Calculated properties

InGa3Se3S (P3m1, no. 156) by PBEsol+D3(BJ) -> hole conductivity effective mass (directional harmonic mean) 0.178 m₀
W3Co3Ge2Si (P-6, no. 174) by PBEsol -> ρ 12.91 g/cm3, mean NN distance 2.372 Å, unit cell dimension a 6.025 Å, length of lattice vector c 3.688 Å, average of the 15 shortest interatomic distances from the W site 2.816 Å
copper tin oxide CuSn3O4 (P4mm, no. 99) by vdW-DF-cx -> D(E) averaged from about 0.2 eV below to about 0.2 eV above EF 0.221 states/eV per atom
In-Sn compound InSn3 (Fm-3m, no. 225) by r2SCAN -> D(E) averaged from about 0.2 eV below to about 0.2 eV above EF 0.571 states/eV per atom